{"compound": "cubic BaSr3O4", "space_group": "Pm-3m", "method": "DFT (PBE)", "remark": "doubtful: it includes the strain energy of another functional's geometry", "mixing energy relative to SrO and BaO in the Fm-3m structure [meV/atom]": 36.49}
{"compound": "tetragonal BaSrO2", "space_group": "P4/mmm", "method": "PET-OMAD-S (machine-learned potential)", "remark": "doubtful: the cell and its end members may not have kept one structure", "mixing energy relative to SrO and BaO in the Fm-3m structure [meV/atom]": 53.00}